Compound; Symmetry; Case; Method; Remark; Result
product complex of the gas-phase oxygen transfer MoO2I2 + CO → MoOI2 + CO2; -; singlet; PW6B95-D3(BJ)//ωB97X-D3(BJ); "not checked against measurements; spin-contaminated"; enthalpy relative to the separated reactants at 298 K 35.5 kJ mol⁻¹
gas-phase dissociative electron attachment e⁻ + SiCl3(NHtBu) → SiCl2(NHtBu)⁻ + Cl; -; -; PBE0-D3(BJ)//ωB97X-D3(BJ); not checked against measurements; thermodynamic threshold (T = 0 K) 2.55 eV
gas-phase reaction HfCp2Cl2 + NH3 → HfCpCl2(NH2) + CpH; -; -; PBE0-D3(BJ); "not checked against measurements; the barrier from the reactants' complex may be much higher"; "apparent enthalpy barrier of the single step at 298 K, relative to infinitely separated reactants 116.2 kJ mol⁻¹; ΔS_act at 298 K, 1 bar (one step, reactants at infinite separation) -145 J/(mol K)"
an adlayer of SiH3 on Ni/Si-terminated NiSi(010) (axes b < a < c); -; 1.16 nm² cell; RPBE//rev-vdW-DF2; "not checked against measurements; at best metastable in rev-vdW-DF2"; "average formation energy per adsorbate with respect to SiH4 and H2 gases, 0.9 adsorbates/nm² -0.40 eV; average formation energy per adsorbate with respect to SiH4 and H2 gases, 2.6 adsorbates/nm² -0.40 eV; average formation energy per adsorbate with respect to SiH4 and H2 gases, 6.1 adsorbates/nm² -0.23 eV; average formation energy per adsorbate with respect to SiH4 and H2 gases, 7.8 adsorbates/nm² 0.09 eV"
initially bare AlN(10-10), after adsorbing 8.6 H per nm²; -; reaction 1/2 H2(g) → H(surface), 0.93 nm² cell; HSE06//r2SCAN+rVV10; not checked against measurements; "integral reaction energy at this coverage, averaged from zero coverage -0.89 eV; average ΔE of reaction over the coverage range from 6.5 per nm² to the present coverage -0.94 eV"
otherwise H-covered Si(110); -; "reaction SiH3* + H* → SiH2* + H2(g) (elimination from an adsorbed fragment; the group's H leaves with the other site's H) at two bonded surface atoms (Si-SiH3 and Si-H), 1.25 nm² cell"; HSE06-D3(BJ)//r2SCAN+rVV10; not checked against measurements; ΔE‡ 2.63 eV
Lu5Sn3; P63/mcm; r2SCAN structure; DFT (PBEsol); -; v_F (Fermi-surface average) 3.02 ×10⁵ m/s
NbP; I41md; free-standing 0.44 nm thick (112) film, 4 atomic layers, unlike faces with the top one Nb-terminated, 300 K, current along [11-1]; PBEsol on rescaled r2SCAN geometries; "not checked against measurements; very sensitive to the Fermi level"; "ballistic conductance per unit width at E − E_F = -0.2 eV 3.71 G₀/nm; ballistic conductance per unit width at E − E_F = -0.1 eV 1.56 G₀/nm; ballistic conductance per unit width at E − E_F = +0.1 eV 1.52 G₀/nm; ballistic conductance per unit width at E − E_F = +0.2 eV 2.77 G₀/nm"
aqueous equilibrium [TeO(OH)2(H2O)] + Cl⁻ + H2O + H⁺ ⇌ [TeCl(OH)3(H2O)2]; -; -; ωB97M-V/C-PCM//B3LYP-D4 with no outer waters and a literature proton hydration energy; not checked against measurements, and ωB97M-V/SMD's mean absolute error on binding constants is 8.1 log units; common logarithm of the reaction equilibrium constant at 25 °C 5.5
layered hexagonal (held flat) GaN with Zn on 16.7% of the cation sites and Ta on 8.33% of the cation sites; -; stress-free, one quasi-random Ga36Zn8Ta4N48 cell; r2SCAN+rVV10; not checked against measurements; total energy relative to the wurtzite structure 372.1 meV per formula unit
α-aluminum(III) oxide; -; gold replacing aluminum, charge -2, Au relaxed off the site, no free-carrier scattering, 1e20 defects/cm³; PBEsol (partly with r2SCAN force constants) + T-matrix and Boltzmann transport; "the same calculation in r2SCAN missed its lab check on dopants that give free carriers; the defect's scattering is probably a little low"; "mean inverse phonon lifetime at 2 THz from defect-induced force-constant changes alone 1.8 ns⁻¹; mean inverse phonon lifetime at 3 THz from defect-induced force-constant changes alone 9.6 ns⁻¹; mean inverse phonon lifetime at 4 THz from defect-induced force-constant changes alone 44 ns⁻¹; mean inverse phonon lifetime at 6 THz from defect-induced force-constant changes alone 250 ns⁻¹; mean inverse phonon lifetime at 8 THz from defect-induced force-constant changes alone 200 ns⁻¹; mean inverse phonon lifetime at 12 THz from defect-induced force-constant changes alone 230 ns⁻¹"
a-InGaO (In:Ga = 1:1); -; O atom (bonded to 3 In and 1 Ga at 1.91 to 2.34 Å), defect-free, quenched sample 3; HSE06 on r2SCAN geometries; "such values missed their lab check; a learned potential made the glass"; electric quadrupole coupling constant C_Q of the O-17 nucleus -2.06 MHz
aqueous cleavage of the Si-O bond of SiF3-OSi(CH3)3 (a cluster model of a silylated oxide or low-k film) by H3PO4; -; 3 further explicit waters, etchant at 1 mol/L, associative path; ωB97M-V/C-PCM//B3LYP-D4; this method missed its lab check; "ΔG(separated reactants → reactant complex) at 25 °C 42.9 kJ mol⁻¹; ΔG‡(TS1) vs. separated reactants (Si–O formation, 25 °C) 42.7 kJ mol⁻¹; Gibbs free energy at 25 °C of adduct intermediate Int1 referenced to the infinitely separated reactants 28.2 kJ mol⁻¹; free energy of the second transition state (formation of the Si–O bond) relative to the isolated reactants at 25 °C 38.2 kJ mol⁻¹; Gibbs free energy of the second intermediate (adduct) relative to the separated reactants at 25 °C 28.9 kJ mol⁻¹; Gibbs energy of the third reaction intermediate (adduct) minus the summed Gibbs energies of the individual reactants at 25 °C 28.6 kJ mol⁻¹"
elementary step cyclo[CH(SiH3)CHCHCHCH]* → c-C5H5* + SiH3* on the silicon-terminated tetragonal MoSi2(112) surface; -; -; optB88-vdW//rev-vdW-DF2; "the same calculation in rev-vdW-DF2 missed its lab check; a much lower path may exist"; "reaction barrier measured from the adsorbed reactant 1.51 eV; apparent activation energy relative to the gas-phase reactant -0.24 eV"
beta-gallium sesquioxide; -; nickel replacing gallium, on the Ga site with 6 O neighbours at a mean 2.00 Å, net spin 1 μB at charge 0 and 2 μB at charge -1; HISS; "a lower electronic state was found; the host also self-traps holes; such barriers missed their lab check, and real ones can be far lower"; activation barrier for capture of a hole at charge -1, Marcus model 0.10 eV
single-layer WS2 stacked on polar single-layer CuInP2Se6; -; 2×2 on 1×1 cells, the polar layer strained to fit, the polar layer's dipole towards WS2, which lies on its side with the Cu; r2SCAN+rVV10; not checked against measurements; "layer-layer binding energy 17.87 meV Å⁻²; distance from the top atomic plane of the lower layer to the bottom atomic plane of the upper layer 3.370 angstrom; electric potential of the vacuum above relative to the vacuum below 0.336 V; interfacial electron transfer from the polar layer to the WS2 layer 1.97 ×10¹² cm⁻²"
amorphous InGaZnO4; -; "O atom (bonded to 1 In, 1 Ga and 1 Zn; 3.66 Å from the defect) (the higher in coupling of 2 such) at interstitial H (charge +1; as a hydroxyl; nearest metals Ga at 2.5 Å, Zn at 2.5 Å, Zn at 2.7 Å, Ga at 2.7 Å and Ga at 2.8 Å)"; LAK on r2SCAN geometries; "such values missed their lab check; a learned potential made the glass; includes a lasting rearrangement of the glass"; electric quadrupole coupling constant C_Q of the O-17 nucleus 4.84 MHz
nickel monoaluminide; Pm-3m; in biaxial tension in (110), equal strains in the plane, free along its normal; RPBE; -; "in-plane Cauchy stress (σ_1 + σ_2)/2 under 12% biaxial strain 16.7 GPa; in-plane Cauchy stress (σ_1 + σ_2)/2 under 13% biaxial strain 16.4 GPa; in-plane Cauchy stress (σ_1 + σ_2)/2 under 14% biaxial strain 15.6 GPa"
gas-phase dissociative ionization e⁻ + MoCl4(NMe2) → MoCl3(NMe2)⁺ + Cl + 2 e⁻; -; -; ωB97M-V//ωB97X-D3(BJ); not checked against measurements; thermodynamic threshold (T = 0 K) 9.81 eV
an O vacancy with added S near the interface of amorphous Al2O3 on amorphous InGaZnO4; -; 6.4 Å into the amorphous InGaZnO4 from interface 1; HISS; "one site in one model; a metastable level in HSE06; its depth differs with its charge; the same calculation in HSE06 missed its lab check"; E_t − E_v (+1/0), a-InGaZnO4 1.60 eV
pristine Mo(110); -; "MoCl5 adsorbed on a full inhibitor layer of N,N-dimethylaniline (bound by PhNMe2 → C8H10N* + ½ H2; 2.0 per nm²), 1.54 nm² cell"; transition-state theory on optB88-vdW//r2SCAN+rVV10; "not checked against measurements; with estimated vibrations"; "Arrhenius activation energy for molecular desorption (400 °C) 2.42 eV; decadic logarithm of the molecular desorption rate constant in s⁻¹ at 250 °C -5.3; decadic logarithm of the molecular desorption rate constant in s⁻¹ at 400 °C -0.1; decadic logarithm of the molecular desorption rate constant in s⁻¹ at 550 °C 3.2"
dissociation of adsorbed HCOO into adsorbed CO2 and H on Ir(111); -; -; r2SCAN+rVV10//rev-vdW-DF2; not checked against measurements; reaction energy relative to isolated adsorbed species, without coadsorbate interactions 0.31 eV
the aqueous conversion of [Cu(C4H4NO2)(H2O)4]⁺ (square pyramidal, doublet, ligand bound by 1 amide N) to [Cu(C4H4NO2)(H2O)5]⁺ (octahedral, doublet, ligand bound by 1 amide N); -; "balanced by liquid water; ligand, in any protonation state: succinimidate"; ωB97M-V/SMD//B3LYP-D4 with 12 explicit outer waters and a learned potential's vibrations; "not checked against measurements; unsure by about 10 kJ/mol"; ΔG⦵ at 25 °C 4.0 kJ mol⁻¹
oxygen vacancy near the a-HfO2/a-In3GaZn2O8 interface; -; 6.4 Å into the amorphous In3GaZn2O8 from interface 1; DFT (r2SCAN); "one site in one model; one charge is only metastable; a lower structure may be missing; the same calculation in HSE06 missed its lab check"; E_t − E_v (+2/+1), a-In3GaZn2O8 2.63 eV